Computed values

TM predicts that the (001) facet of PdCu2 intermetallic in I4/mmm, No. 139 (17.8 Å film) has a density of states N(E) averaged over approximately EF ± 0.2 eV of 0.317 states/eV per atom. DFT-HSE06 gives the (0001) facet of ScIr2Ga4 intermetallic in R-3m, No. 166 (20.7 Å film) a density of states N(E) averaged over approximately EF ± 0.2 eV of 0.377 states/eV per atom. DFT-PBEsol predicts that the (11-20) facet of Sc4Cu2ZnAl intermetallic in R-3m, No. 166 (4.6 Å film) has a density of states N(E) averaged over approximately EF ± 0.2 eV of 1.125 states/eV per atom. optPBE-vdW gives Y2Cr2CSi2 in C2/m, No. 12 a density of states N(E) averaged over approximately EF ± 0.2 eV of 0.425 states/eV per atom. DFT-PBEsol gives the (100) surface of NpOSe in P4/nmm (5.7 Å film) (remark: doubtful) a density of states N(E) averaged over approximately EF ± 0.2 eV of 2.235 states/eV per atom and a DOS spin polarization near EF of 100 %. DFT-PBEsol gives the (100) facet of Pd2TeSe2S in P2_1, No. 4 (12.2 Å film) a density of states N(E) averaged over approximately EF ± 0.2 eV of 0.378 states/eV per atom. DFT-r2SCAN gives the (001) facet of Pd8AuIn2 intermetallic in Immm, No. 71 (6.0 Å film) a density of states N(E) averaged over approximately EF ± 0.2 eV of 0.848 states/eV per atom. DFT (LDA) predicts that the (110) facet of WRh8 intermetallic in I4/mmm, No. 139 (11.4 Å film) has a density of states N(E) averaged over approximately EF ± 0.2 eV of 1.218 states/eV per atom. r2SCAN+rVV10 gives hafnium nickel arsenide (HfNi2As2) in P-3m1, No. 164 a density of states N(E) averaged over approximately EF ± 0.2 eV of 0.543 states/eV per atom. DFT-PBEsol gives the (11-20) surface of RhCoPt2 in R-3m (4.0 Å film) a density of states N(E) averaged over approximately EF ± 0.2 eV of 1.723 states/eV per atom, a DOS spin polarization near EF of -29.06 % and a largest single-site spin moment (m_max) of 2.090 μB. optB88-vdW gives the (101) facet of hafnium germanide (Hf3Ge2) in P4/mbm, No. 127 (8.1 Å film) a density of states N(E) averaged over approximately EF ± 0.2 eV of 0.773 states/eV per atom. DFT-r2SCAN gives the (10-10) surface of CoPt in P-3m1 (6.9 Å film) (remark: doubtful: the cells may differ in a second way, such as a distortion that only some of them made, so their differences needn't come from the stated change) a density of states N(E) averaged over approximately EF ± 0.2 eV of 0.858 states/eV per atom, a DOS spin polarization near EF of -56.18 % and a largest single-site spin moment (m_max) of 2.152 μB. DFT (LDA) predicts that the (11-20) facet of platinum cobalt germanide (PtCoGe) in P3m1, No. 156 (8.1 Å film) has a density of states N(E) averaged over approximately EF ± 0.2 eV of 1.101 states/eV per atom, a DOS spin polarization near EF of -45.15 % and a largest single-site spin moment (m_max) of 1.408 μB. r2SCAN+SOC gives the (110) facet of CaMgAu2 intermetallic in P4/mmm, No. 123 (9.7 Å film) (remark: doubtful) a density of states N(E) averaged over approximately EF ± 0.2 eV of 0.378 states/eV per atom. r2SCAN+SOC predicts that the (100) facet of RuIr5 intermetallic in Cmmm, No. 65 (5.7 Å film) has a density of states N(E) averaged over approximately EF ± 0.2 eV of 1.150 states/eV per atom. DFT-r2SCAN predicts that the (0001) facet of Mg3YZn3 intermetallic in P6_3/m, No. 176 (6.8 Å film) has a density of states N(E) averaged over approximately EF ± 0.2 eV of 0.608 states/eV per atom. DFT-PBEsol gives BaRhAg2In4 intermetallic in R-3m, No. 166 a density of states N(E) averaged over approximately EF ± 0.2 eV of 0.410 states/eV per atom, a Voigt–Reuss–Hill shear modulus of 23.98 GPa, a VRH Young's modulus of 63.52 GPa, an elastic constant C11 of 118.9 GPa, an elastic constant C12 of 55.61 GPa and an elastic constant C13 of 37.02 GPa. vdW-DF3-opt1 gives BaMg2PtAu intermetallic in I4mm, No. 107 a density of states N(E) averaged over approximately EF ± 0.2 eV of 0.420 states/eV per atom. DFT-PBEsol gives the (110) surface of Hf2MnRh in Fm-3m (11.2 Å film) a density of states N(E) averaged over approximately EF ± 0.2 eV of 0.712 states/eV per atom, a DOS spin polarization near EF of -37.78 % and a largest single-site spin moment (m_max) of 2.454 μB. r2SCAN+rVV10 gives La2NiCuGe2 in P-6m2 a density of states N(E) averaged over approximately EF ± 0.2 eV of 0.566 states/eV per atom. r2SCAN+D3(BJ)-ATM predicts that the (11-20) surface of Ta4GaAlC2 in P-6m2 (7.7 Å film) has a density of states N(E) averaged over approximately EF ± 0.2 eV of 0.556 states/eV per atom. DFT-HSE06 gives the (110) facet of MnPdGa2 intermetallic in P4/mmm, No. 123 (3.9 Å film) a density of states N(E) averaged over approximately EF ± 0.2 eV of 0.389 states/eV per atom, a DOS spin polarization near EF of -20.01 % and a largest single-site spin moment (m_max) of 4.113 μB. DFT-r2SCAN predicts that a thin film exposing the (100) face of iron silicide (Fe10Si) (about 10 Å thick, with Co for the outermost Fe) has a density of states N(E) averaged over approximately EF ± 0.2 eV of 0.564 states/eV per atom, a DOS spin polarization near EF of -44.39 % and a largest single-site spin moment (m_max) of 2.983 μB. rVV10 predicts that a sheet of Ge2SbSe3 in P21/m (2 layers) has a density of states N(E) averaged over approximately EF ± 0.2 eV of 0.231 states/eV per atom. HSEsol predicts that the (100) facet of In2BSb3 in I-4m2, No. 119 (6.4 Å film) has a density of states N(E) averaged over approximately EF ± 0.2 eV of 0.149 states/eV per atom. optPBE-vdW gives strontium nickel phosphide (SrNi5P2) in Immm, No. 71 a density of states N(E) averaged over approximately EF ± 0.2 eV of 0.703 states/eV per atom. DFT-r2SCAN predicts that the (100) facet of AuIn8 intermetallic in I4/mmm, No. 139 (14.7 Å film) has a density of states N(E) averaged over approximately EF ± 0.2 eV of 0.410 states/eV per atom. DFT-PBEsol gives the (110) surface of ScNiSn in F-43m (8.6 Å film) a density of states N(E) averaged over approximately EF ± 0.2 eV of 0.715 states/eV per atom. DFT-HSE06 gives the (10-10) facet of zirconium palladium selenide (Zr6PdSe2) in P-62m, No. 189 (19.3 Å film) a density of states N(E) averaged over approximately EF ± 0.2 eV of 0.605 states/eV per atom. r2SCAN+D3(BJ)-ATM predicts that the (100) facet of SrRh2Zn2 intermetallic in I4/mmm, No. 139 (6.4 Å film) has a density of states N(E) averaged over approximately EF ± 0.2 eV of 0.813 states/eV per atom. DFT-HSE06 gives the (10-10) facet of YNi4GaAl2 intermetallic in R-3m, No. 166 (5.8 Å film) a density of states N(E) averaged over approximately EF ± 0.2 eV of 0.365 states/eV per atom. HSEsol gives the (110) facet of strontium lanthanum selenide (SrLa4Se5) in I4/mmm, No. 139 (12.1 Å film) a density of states N(E) averaged over approximately EF ± 0.2 eV of 0.427 states/eV per atom.